compound & case & theory & remark & O 1s XPS binding energy shift (initial-state approximation) referenced to the mean of all O sites in the defect-free film [eV] & ΔE_B(O 1s, initial state) with respect to the same site in the defect-free cell [eV] \\
\hline
a-InGaZnO₄ at a low density of 5.24 g/cm³ & O atom (bonded to 1 In, 1 Ga and 2 Zn; to 2 In and 2 Zn without the defect; 2.44 Å from the defect) at an O vacancy holding two H (charge +2; as one H on metal and a hydroxyl; the missing O was bonded to 2 Ga and 1 Zn; nearest metals Ga at 1.9 Å, Ga at 1.9 Å, Zn at 2.6 Å, In at 3.6 Å and Ga at 3.8 Å) & r2SCAN & not checked against measurements; a learned potential made the glass; without the cell's charged background, about 0.2 eV higher per unit of positive charge; with the core hole its sign may differ & 0.23 & 0.60 \\